crystal	space group	theory	remark	highest Γ-point phonon frequency [cm⁻¹]
NaAgO2	C2/c	HSE06	without LO-TO splitting	611